Si-terminated C54 TiSi2(010) with one adsorbed N atom per cell, cut with its top layer 0.72 Å above the next (Ti) layer, 163 Å² surface cell, with a the shortest axis and c the longest; DFT (r2SCAN) (remark: the bare face reconstructs in this cell); mean Si-N nearest-neighbour distance for bonds between added atoms and the substrate: 1.74 angstrom; mean Ti-N nearest-neighbour distance for bonds between added atoms and the substrate: 1.97 angstrom